Computed values

Fe3O2F5 (No. 5), transition: Néel by r2SCAN linear response, Monte Carlo -> Néel temperature from linear-response theory 609 K
Ba2HfReO6 (No. 123), transition: Néel by r2SCAN linear response, Monte Carlo -> Néel temperature from linear-response theory 553 K
Pb2VTcO6 (C2/m) by r2SCAN linear response, Monte Carlo -> Néel temperature from linear-response theory 435 K
AlV2O4 (No. 109), transition: Néel by r2SCAN linear response, Monte Carlo -> Néel temperature from linear-response theory 643 K
Sr2CoO2Cl2 (No. 139) by r2SCAN linear response, Monte Carlo -> Néel temperature from linear-response theory 169 K
RuOF (No. 31), transition: Néel by r2SCAN linear response, Monte Carlo -> Néel temperature from linear-response theory 66 K
vanadium(II) oxide (No. 12), transition: Néel by PBE+U linear response, Monte Carlo -> Néel temperature from linear-response theory 724 K
SrVHO2 (No. 123) by r2SCAN linear response, Monte Carlo -> Néel temperature from linear-response theory 463 K [lab value: Néel temperature 378 K]
α-iron sesquioxide (No. 167) by r2SCAN linear response, Monte Carlo -> Néel temperature from linear-response theory 1046 K [lab value: Néel temperature 953 K (α, rhombohedral, canted sublattices)]
Li3Cu3O4 (No. 65) by r2SCAN linear response, Monte Carlo -> Néel temperature from linear-response theory 220 K